First-principles data

formula & system & theory & remark & barrier to pass through the sheet from its physisorption well on the upper side [eV] \\
\hline
one H2O molecule on free-standing monolayer h-BN with a ten-atom hole (two fused rings) whose 8 rim atoms each carry one H & the relaxed defect's two sides differ, and one is called the upper & RPBE-D3(0) on r2SCAN+rVV10 geometries & r2SCAN+rVV10 missed its lab check on the few such cases measured; the molecule can also react with the sheet; partly strain, at r2SCAN+rVV10's lattice constant & 0.062 \\